{"formula": "L21 LuCu2In", "case": "r2SCAN-optimized geometry", "xc": "DFT-HSE06", "v_F (Fermi-surface average) [×10⁵ m/s]": 9.00}